Computed values

Within PET-OMat-S (machine-learned potential), RbMgTlF₄ [I4mm] (-2.4% biaxial strain parallel to (001)) is found to have a strain energy of 5.796 meV atom⁻¹ and an average in-plane normal stress (+ tensile, − compressive) of -2.357 GPa.